{"compound": "Zr₃Ni₂Si₃", "space_group": "Cmcm", "method": "DFT-PBE", "computed gap between filled and empty bands at the mesh's k-points, which can be wider than the band gap (0 if under 0.1 eV) [eV]": 0.00}